compound	symmetry	case	theory	remark	result
(100) ScF<sub>3</sub> at the fivefold site	-	ligand transfer F* + SiCl4 → Cl* + SiFCl3, which hands Cl to a top Sc atom (originally bonded to 5 F), 1.62 nm² surface cell	rev-vdW-DF2//r2SCAN+rVV10	not checked against measurements	adsorption energy before reaction (negative if bound) -0.51 eV; energy of reaction between the separated reactants and the separated products -0.35 eV; final-state energy before desorption, relative to the separated reactants -0.56 eV; product desorption energy 0.21 eV
h-BN	P6<sub>3</sub>/mmc, No. 194	C dopant on a B site adjacent to a Mg dopant on a B site (CB–MgB), q=-1, S=1/2, approx. C1, expt. lattice	r2SCAN on HSE06 geometries	this charge is never the stable one	total boron spin population 0.45 electrons; total carbon spin population 0.45 electrons; total magnesium spin population 0.02 electrons; total nitrogen spin population 0.08 electrons
clean Ge(100)-p(2×2) buckled-dimer surface after addition of 1.6 O atoms per nm²	-	recoil ejection of Ge from the surface, Ge pushed directly away from the surface along its normal, 3 Ge-Ge and 2 Ge-O bonds holding it, 0.82 Å beneath the uppermost atom, 1.28 nm² cell at 0 K	DFT-r2SCAN	-	mean length of the Ge-Ge bonds anchoring it to the surface, before the kick 2.61 Å; mean length of its Ge–O bonds with the surface prior to the kick 1.90 Å; average Bader charge on the bonded O neighbours prior to recoil -1.19 e
bare InAs(110) surface	-	band of the antisymmetric Hf-Cl stretch of Cl bonded to Hf (one mode per cell) at the reacting site after the step HfCl4 → HfCl3* + Cl*, cell area 1.6 nm²	DFT-PBEsol	the product may have lower forms	average length of the stretching bonds 2.324 Å
tetragonal ZrO<sub>2</sub>:Sn (P42/nmc, Sn at 6.25% of cations)	-	coherent with the (111) plane of the polar phase at +2% biaxial strain, in its own most stable orientation, one SQS supercell (Zr<sub>30</sub>Sn<sub>2</sub>O<sub>64</sub>)	r2SCAN+rVV10	not checked against measurements; the tetragonal cell is distorted, and is tetragonal only on average	mean optical dielectric constant 5.00
amorphous In-Zn oxide (In:Zn = 1:1)	-	In atom (with a share of the trapped electrons; neighbours O at 2.09, 2.10 and 2.18 Å; nearest metal In at 2.96 Å; 3.32 Å from the defect) at interstitial H (charge -1; as a hydroxyl; nearest metals Zn at 2.6 Å, Zn at 2.6 Å, In at 2.7 Å, In at 2.7 Å and Zn at 3.0 Å)	LAK on r2SCAN geometries	such values missed their lab check, which had only other elements; a learned potential made the glass; it may ionize in a larger cell; metals trap two of the electrons, and in HSE06 such forms are almost never as stable as charge +1; includes a lasting rearrangement of the glass; the sign means little, as η is near 1	¹¹⁵In nuclear quadrupole coupling constant (C_Q) 195 MHz; asymmetry parameter η of the electric field gradient tensor 0.96
non-crystalline In–Ga–Zn oxide with [In]:[Ga]:[Zn] = 1:2:1	-	O atom (neighbours Ga at 1.80 Å (which has 4 O), Zn at 1.91 Å (4 O), Ga at 1.97 Å (4 O); 2.47 Å from the defect) at interstitial H (charge -1; as H on metal; nearest metals Ga at 1.6 Å, Zn at 2.1 Å, In at 2.8 Å, Zn at 3.0 Å and Zn at 3.2 Å)	DFT-r2SCAN	not checked against measurements; a learned potential made the glass; usually not the lowest form at this charge; without the cell's charged background, about 0.2 eV higher per unit of positive charge; with the core hole its sign may differ	O 1s XPS binding energy shift (initial-state approximation) referenced to the mean of all O sites in the defect-free film -0.24 eV; initial-state contribution to the O 1s binding energy shift, referenced to the same atom with no defect present -0.65 eV
β-Si<sub>3</sub>N<sub>4</sub>	-	Mg dopant on a Si site adjacent to a Ti dopant on a Si site (MgSi–TiSi), net magnetization 0 μB (q = 0), 1 μB (q = -1), metastable geometry for q = -1	HISS	this method missed its lab check	acceptor level (0/-) above E<sub>v</sub> 1.42 eV; acceptor level (0/-) below E<sub>c</sub> 5.20 eV
clean Co(0001)	-	surface Co atom (bonded to 9 Co, and to Al of the adsorbate; level with the adsorbate-free surface's top heavy atom; one of 3 alike) beside reacted AlMeCl2 (split into CH3Al (on Co) and 2 × Cl (on Co)), surface coverage 1.19 nm⁻²	r2SCAN+rVV10	other products may be lower	d<sub>min</sub>(Co–Co) 2.39 Å; longest Co–Co bond length 2.50 Å; Co–Al(ads) bond length 2.41 Å
fully dehydroxylated α-quartz SiO<sub>2</sub>(0001) surface terminated by siloxane bridges	-	reaction ZrCp(NMe2)3 → Zr(C5H5)(NMe2)2* + NMe2* (dissociative adsorption), 1.44 nm² supercell	RPBE//r2SCAN+rVV10	not checked against measurements	reactant adsorption energy (negative if bound) 0.44 eV
3C-GaP	-	B at an interstitial site (B<sub>i</sub>)	DFT-HSE06	a charge may not be stable; a lower state may be missing; a further charge may be stable; this method missed its lab check	highest stable charge state 3 e
monoclinic HfO<sub>2</sub>	-	Lu dopant on a Hf site adjacent to a Sn dopant on a Hf site (LuHf–SnHf), charge +1, spin 1, about C1 symmetry, nucleus: Hf with 7 O at 2.01 to 2.34 Å, 3.77 Å from the atom with the most spin	DFT-HSE06	the isotropic part lacks core polarization	¹⁷⁷Hf Fermi contact hyperfine interaction -13.0 MHz; ¹⁷⁷Hf anisotropic hyperfine parameter b (A∥ = a + 2b) 0.55 MHz
theta-Al<sub>2</sub>O<sub>3</sub>	-	Mg dopant on an Al site adjacent to a N dopant on an O site (MgAl–NO), charge +1, spin 1/2, on the O site with 3 Al at a mean 1.83 Å and the Al site with 6 O at a mean 1.93 Å, about C1 symmetry, nucleus: O with 3 Al at 1.76 to 1.88 Å, 2.56 Å from the atom with the most spin	DD-PBE0 on HSE06 geometries	-	isotropic ¹⁷O hyperfine constant A<sub>iso</sub> -8.45 MHz; anisotropic part b of the ¹⁷O hyperfine interaction (A∥ = a<sub>iso</sub> + 2b) -4.50 MHz; eQV_zz/h at the ¹⁷O nucleus 2.98 MHz; net unpaired spin inside the atomic Voronoi polyhedron 0.024 electrons
amorphous InGaZnO4 (cooled at 3 K/ps)	-	O atom (bonded to 1 In, 1 Ga and 1 Zn; 2.54 Å from the defect) at an O vacancy with one H 2.2 Å away (charge -1; as H on metal; the missing O was bonded to 1 In, 1 Ga and 2 Zn; the metals nearest to the vacant site are Ga at 1.7 Å, Zn at 1.8 Å, Zn at 2.3 Å, In at 2.4 Å and Zn at 2.9 Å)	LAK on r2SCAN geometries	such values missed their lab check; a learned potential made the glass; metals trap two of the electrons, and in HSE06 such forms are almost never as stable as charge +1	C_Q(¹⁷O) 4.81 MHz
the first intermediate in the aqueous cleavage of the Ge-O bond of Ge(OH)3-OGe(OH)3 (a cluster model of GeO2) by HF2⁻	-	1 further explicit water, etchant at 1 mol/L, associative path; at this point: adduct	ωB97M-V/SMD//B3LYP-D4	-	Ge–O(leaving group) Wiberg bond index 0.52; q<sub>IAO</sub>(central Ge) 1.77 e; intrinsic atomic orbital (IAO) charge of the departing oxygen -0.92 e; Wiberg bond index (WBI) for the new Ge-F bond 0.48
Al<sub>3</sub>Os<sub>2</sub>	I4/mmm, No. 139	unsupported 0.71-nm-thick nanosheet with (001) faces, made, 5 atomic layers, Al termination top and bottom, bulk-truncated d<sub>12</sub>(Al–Os) = 1.26 Å	RPBE on rescaled r2SCAN geometries	this method missed its lab check on elements' work functions	work function 3.26 eV
niobium-doped Ga<sub>2</sub>O<sub>3</sub> in the α (R-3c) phase (Nb on 3.12% of Ga sites, 1.3×10²¹ Nb atoms per cm³)	-	non-SOC calculation, ordered array of neutral impurities, host at its undoped r2SCAN lattice constants	LAK on r2SCAN geometries	not checked against measurements; a negative gap means that bands overlap	computed E<sub>LUMO</sub> − E<sub>HOMO</sub> of the doped cell over the sampled k-points -0.013 eV
hydroxylated wurtzite ZnO(0001), with 5.6 bridging OH per nm²	-	C atom (in C6H15InN; bonded to 3 H and N; one of 2 alike) of the adsorbed product of the step O-H* + InMe2(dmp) → O-InMe(dmp)* + CH4 (dmp = 3-dimethylaminopropyl), coverage 0.92 per nm²	HSE06 ΔSCF on r2SCAN+rVV10 geometries	its lab check passed, but had no case like this; the slab has an unscreened polarization field; the slab's own field lowers the top's lines by roughly 0.2 eV against the substrate's; the product may have lower forms	C 1s binding energy (referenced to the vacuum level of the adsorbate-free surface, calibrated to one measured line) 289.44 eV
non-crystalline In–Ga–Zn oxide with [In]:[Ga]:[Zn] = 3:1:1	-	Zn atom (bonded to 4 O; 2.71 Å from the defect) at interstitial H (charge -1; as a hydroxyl; nearest metals Zn at 2.5 Å, Ga at 2.7 Å, In at 2.7 Å, Zn at 2.7 Å and In at 2.9 Å)	DFT-r2SCAN	not checked against measurements; a learned potential made the glass; it may ionize in a larger cell; metals trap two of the electrons, and in HSE06 such forms are almost never as stable as charge +1; without the cell's charged background, about 0.2 eV higher per unit of positive charge; with the core hole its sign may differ	Zn 1s XPS binding energy shift (initial-state approximation) referenced to the mean of all Zn sites in the defect-free film -0.25 eV; initial-state contribution to the Zn 1s binding energy shift, referenced to the same atom with no defect present 0.07 eV
Al<sub>2</sub>Pt	Fm-3m, No. 225	CaF2-type, uniaxial tensile stress along [100] superimposed on a fixed hydrostatic pressure of 4 GPa, other stresses relaxed, stress and strain measured from the pressurized state	DFT-r2SCAN	past the first instability in r2SCAN	true stress in tension at 40% strain 37.3 GPa; true stress in tension at 42.5% strain 38.9 GPa; true stress in tension at 45% strain 40.3 GPa; true stress in tension at 47.5% strain 41.4 GPa; true stress in tension at 50% strain 42.2 GPa; true stress in tension at 52.5% strain 42.9 GPa
diffusion of the pair of substitutional O and a vacancy on N sites along the Σ7 (21-30) twin boundary in WC-type TaN	-	-	DFT-PBEsol	not checked against measurements	E<sub>m</sub> along [0001] 3.70 eV; E<sub>m</sub> along [4-510] 4.80 eV; migration barrier along the easiest direction, referenced to bulk 0.04 eV; migration barrier in the easiest direction minus the bulk's, plus the segregation energy -4.14 eV
P vacancy (V_P) near the heterojunction of pseudomorphic In<sub>0.5</sub>Ga<sub>0.5</sub>P with GaAs(001)	-	6.3 Å from interface 1 on the In<sub>0.5</sub>Ga<sub>0.5</sub>P side, at a site with 2 Ga and 2 In nearest neighbours	DFT-r2SCAN	one site in one model; includes a wider rearrangement of the stack; the same calculation in HSE06 missed its lab check	effective electron correlation energy, U_eff, of the defect in charge state -2 0.04 eV
intergranular diffusion of P along the Σ9 (221)[1-10] symmetric tilt boundary in fcc Rh	-	-	DFT-PBEsol	the same calculation in r2SCAN missed its lab check	energy of P in the substitutional position above its ground-state configuration there 0.46 eV; energy of the P–vacancy complex on Rh sites above the most stable P configuration there 1.56 eV; energy of interstitial or interstitialcy P above the most favourable P configuration there 0.00 eV
monoclinic (P21/c) Hf0.5Zr0.5O2 with N on 3.12% of the anion sites and compensating vacancies on 1.56% of the O sites	-	clamped to the polar phase's (001) plane at -2% biaxial strain, in its own lowest orientation, one quasi-random Hf16Zr16O61N2 cell	DFT-r2SCAN	not checked against measurements	computed E<sub>g</sub> (counting any defect levels) 4.0 eV
3C-SiC	-	B dopant on a Si site adjacent to a Si monovacancy (BSi–VSi), 3C polytype, charge -1, spin 1, about Cs symmetry, nucleus: Si with 4 C at 1.84 to 1.90 Å, 1.84 Å from the atom with the most spin	DFT-HSE06	the ground state is unsure; may be spin-contaminated	net unpaired spin inside the atomic Voronoi polyhedron 0.009 electrons; integrated s spin density inside the atomic PAW sphere -0.003 electrons; net p-electron spin within the atom's projector augmented-wave sphere -0.008 electrons; d-projected spin magnetization within the atom's PAW sphere 0.011 electrons
amorphous gallium-zinc oxide (1:1 Ga:Zn)	-	O atom (bonded to 2 Ga and 1 Zn; 3.83 Å from the defect) at interstitial H (charge -1; as H on metal; nearest metals Zn at 1.6 Å, Zn at 1.8 Å, Ga at 3.1 Å, Ga at 3.1 Å and Zn at 3.3 Å)	LAK on r2SCAN geometries	such values missed their lab check; a learned potential made the glass; usually not the lowest form at this charge	C_Q(¹⁷O) 5.15 MHz
ZnS	P63mc	cleavage on the (0001) plane, wurtzite structure, cut between atomic planes 2.34 Å apart, with Zn outermost on one side and S on the other	DFT-r2SCAN	-	rigid decohesion energy at an opening of 0.15 Å 0.081 J m-2; rigid decohesion energy at an opening of 0.3 Å 0.266 J m-2; rigid decohesion energy at an opening of 0.45 Å 0.500 J m-2; rigid decohesion energy at an opening of 0.6 Å 0.754 J m-2; rigid decohesion energy at an opening of 0.64 Å 0.822 J m-2; rigid decohesion energy at an opening of 0.8 Å 1.092 J m-2
a shorted capacitor of polar (Pca21) Hf0.5Zr0.5O2 (001) on Ti-ended TiN(111) and under RuAl(110)	-	8 cation planes thick, ordered alloy, rock-salt TiN and CsCl-type RuAl strained to fit the film, abrupt single-domain model, polarization counted from cubic fluorite, polarized away from the top interface, at the interface that the polarization points toward	r2SCAN+rVV10	not checked against measurements; the film became distorted at an interface; the film reconstructed here	interplanar distance from the film's interfacial cation layer to the nearest electrode plane 2.64 Å; rumpling of the electrode's first atomic plane 0.18 Å; Bader charge per unit area of the electrode half nearer the interface 5.94 e/nm²; average net charge on the film's outermost oxygen atoms from Bader analysis -1.41 e; maximum vertical offset Δz of the film's O from its outermost cations (positive toward the electrode) 1.56 Å
zinc-blende GaAs	F-43m, No. 216	As on the Ga site adjacent to a Sn dopant on a Ga site (AsGa–SnGa), charge 0, spin 1/2, about Cs symmetry, nucleus: As with 4 Ga at 2.44 to 2.45 Å, 5.57 Å from the atom with the most spin, mean of 2 alike	r2SCAN on HSE06 geometries	the isotropic part lacks core polarization; in a test radical the isotropic part was over 25% off the all-electron value	⁷⁵As isotropic hyperfine coupling constant a<sub>iso</sub> 52.6 MHz; ⁷⁵As anisotropic hyperfine constant b (A∥ = a + 2b) 4.16 MHz
alpha-GaN	-	Al dopant on a Ga site adjacent to a Ca dopant on a Ga site (AlGa–CaGa), charge -1, atom: N with 1 Al at 1.83 Å, 2 Ga at 1.89 to 1.90 Å and 1 Ca at 2.23 Å, 1.8 Å from the defect	HSE06 ΔSCF on r2SCAN geometries	such values missed their lab check	N 1s binding energy shift with respect to the pristine bulk -1.44 eV
H_i in the interfacial region of Al<sub>2</sub>O<sub>3</sub> on Ge(001)	-	interface 1 (upper (001) face of Ge, against Al<sub>2</sub>O<sub>3</sub>), 3.9 Å deep in Ge, 2 bonded Ge neighbours when charged +1, 1 when charged -1	TASK	one site in one model; the same calculation in HSE06 missed its lab check	+1/-1 CTL with respect to the VBM of Ge 0.33 eV
BDMADMS on bare Al(111)	-	non-dissociative adsorption, θ = 0.91 nm⁻²	r2SCAN+rVV10	-	Δφ upon adsorption -1.45 eV